According to HSE06, a (101)-oriented surface of AuPS4 in No. 2 (terminated by S over 2 S, from the bulk band edges) has an IP of 6.44 eV.

According to r2SCAN, the (100) surface of rock-salt MgS in Fm-3m (ending in MgS over MgS, from the bulk band edges) has an IP of 5.63 eV.